First-principles data

Within r²SCAN+SOC, neutral antisite germanium on the silicon sublattice (Ge_Si) (next to 4 Sn) in Sn₂Ge₅Si₅ (space group P-4m2, #115) (48-atom supercell, referenced to the pure elements) (remark: doubtful: it includes the strain energy of another functional's geometry) is found to have a defect formation enthalpy ΔH_f of -0.1 eV.

Within r²SCAN+D3(BJ), a neutral S vacancy (site 1 of 3) in Zr2S3Te (space group C2/m) (36-atom cell, from the pure elements) is found to have a defect formation enthalpy ΔH_f of 3.9 eV.

A neutral hafnium monovacancy (V_Hf) in Hf₂CSb (space group P6₃/mmc, #194) (32-atom supercell, referenced to the pure elements) was studied in rev-vdW-DF2 (remark: doubtful: it includes the strain energy of another functional's geometry), where its defect formation enthalpy ΔH_f equals 3.8 eV.

A neutral ruthenium monovacancy (V_Ru) (8-fold site) in TiTaRu₂ (space group Cmmm, #65) (24-atom supercell, referenced to the pure elements) was studied in r²SCAN+SOC, where its defect formation enthalpy ΔH_f equals 1.8 eV.

Within PBEsol, a neutral Rh vacancy (11-fold site) in SrRh6SbAs3 (space group P-6m2) (33-atom cell, from the pure elements) is found to have a defect formation enthalpy ΔH_f of 1.0 eV.

Within LDA, a neutral rhodium monovacancy (V_Rh) (site 3 of 3) in Ir₂Rh₃ (space group P-1, #2) (Rh-rich limit, 30-atom supercell) (remark: doubtful: it includes the strain energy of another functional's geometry) is found to have a defect formation enthalpy ΔH_f of 2.6 eV.

A neutral arsenic monovacancy (V_As) (site 3 of 6) in Ga₅BAs₆ (space group Cm, #8) (72-atom supercell, referenced to the pure elements) was studied in r2SCAN (remark: doubtful), where its defect formation enthalpy ΔH_f equals 3.1 eV.

A neutral In interstitial in La6In2C (space group Fm-3m) (36-atom cell, from the pure elements) was studied in r2SCAN (remark: doubtful), where its defect formation enthalpy ΔH_f equals 0.5 eV.

A neutral nitrogen monovacancy (V_N) (site 4 of 4) in Ga₂AlN₂As (space group Pm, #6) (24-atom supercell, referenced to the pure elements) was studied in r2SCAN, where its defect formation enthalpy ΔH_f equals 3.1 eV.

Within SevenNet-l3i5 (machine-learned potential), a neutral lanthanum monovacancy (V_La) in La₂PtPd₅ (space group Pbam, #55) (32-atom supercell, referenced to the pure elements) is found to have a defect formation enthalpy ΔH_f of 4.5 eV.

Within PBEsol+D3, a neutral gallium monovacancy (V_Ga) (site 5 of 8) in a sheet of ordered GaTe₀.₅Se₀.₂₅S₀.₂₅ (32-atom supercell, referenced to the pure elements) (remark: doubtful: it includes the strain energy of another functional's geometry) is found to have a defect formation enthalpy ΔH_f of 2.3 eV.

Within SOGGA, a neutral phosphorus monovacancy (V_P) in Ca₅P₃H (space group P6₃/mcm, #193) (36-atom supercell, referenced to the pure elements) (remark: doubtful: it includes the strain energy of another functional's geometry) is found to have a defect formation enthalpy ΔH_f of 3.9 eV.